Q: What does r²SCANh give for α-MnMoO4?
A: The formation energy from the elements is -2.16 eV atom⁻¹.
In the lab, it shows a formation enthalpy of -2.059 eV/atom (298 K).

Task: estimate the r2SCAN meta-GGA result for Mg3Rh4Pb (space group R-3m).
Answer: formation energy from the elements -0.46 eV atom⁻¹

Q: What does diffusion Monte Carlo on cohesion (with LDA's fixed nodes, against r²SCAN) give for Suzuki-type Li6MgBr8?
A: The diffusion Monte Carlo correction to the cohesive energy is 0.09 eV atom⁻¹.

Q: What does r²SCAN+rVV10 give for the (103) face of tetragonal Li2BeI4 (space group No. 82)?
A: The surface energy σ is 0.23 J/m².

Task: estimate the RPBE result for AlB2-type BaGa2 (compare: elements).
Answer: volume V from the Hammer–Hansen–Nørskov functional (RPBE) 30.77 Å^3/atom and RPBE formation energy -0.472 eV atom⁻¹

Task: estimate the r2SCAN meta-GGA result for cubic Cu3TiSe4 (space group No. 215).
Answer: crystallographic density Dx 5.16 g cm⁻³, decomposition energy (negative if stable) -17 meV atom⁻¹, E_coh 3.95 eV atom⁻¹ and density of states at the Fermi energy 1.10 per eV per atom

Task: estimate the r2SCAN meta-GGA result for hexagonal CsMgCl3 (space group P63/mmc).
Answer: formation energy from the elements -2.28 eV atom⁻¹

Task: estimate the r2SCAN meta-GGA result for monoclinic Ba3Si2As4 (space group No. 15).
Answer: magnetization M 0.00 μB/atom

Q: What does HSE06 hybrid DFT give for monoclinic Ba9Cu2Zn4O14 (space group No. 12)?
A: The magnetization M is 0.00 μB/atom.

Q: What does r²SCAN+rVV10 give for monoclinic K2Cu(C2O4)2·4H2O (space group No. 14) (remark: the magnetic order is undecided)?
A: The highest magnetic moment on any atom is 0.67 Bohr magnetons, the magnetisation μ0M is 0.04 T and the E(lowest non-FM order) − E(FM) is 0.0 meV per magnetic atom.

Task: estimate the r2SCAN meta-GGA result for tetragonal Fe5Pd7 (space group No. 123).
Answer: crystallographic density Dx 10.17 g cm⁻³, decomposition energy (negative if stable) 10 meV atom⁻¹, E_coh 4.47 eV atom⁻¹ and density of states at the Fermi energy 0.62 per eV per atom

Task: estimate the r2SCAN meta-GGA result for the (001) face of monoclinic Na3InZrSiO4(PO4)2 (space group No. 9) (remark: perhaps lowered by a distortion).
Answer: surface energy σ 0.94 J/m²